DFT results

O vacancy with added NH near the a-SiO2/a-InGaZnO4 interface, depth in a-InGaZnO4 = 0.8 Å, relative to interface 1; HISS (remark: one site in one model; a metastable level in HSE06; includes a wider rearrangement of the stack; the same calculation in HSE06 missed its lab check); transition level above valence band of amorphous InGaZnO4 (+2/+1) 2.03 eV
V_O near the a-Al2O3/a-InGaZnO4 interface, 1.2 Å from interface 1 in a-Al2O3, coordinated by 2 Al and 1 Ga; HISS (remark: one site in one model; a metastable level in HSE06; includes a wider rearrangement of the stack; not converged with the cell's size; the same calculation in HSE06 missed its lab check); transition level above valence band of amorphous InGaZnO4 (+1/0) 2.94 eV